Simulation summary

Q: What does r²SCAN+rVV10 give for the Pt_i defect in wurtzite cadmium sulfide (P63mc)?
A: The net atomic charge of Pt from Bader analysis, defect charge state +2 is 0.23 e, the net atomic charge of Pt from Bader analysis, defect charge state +1 is -0.10 e and the net atomic charge of Pt from Bader analysis, defect charge state 0 is -0.30 e.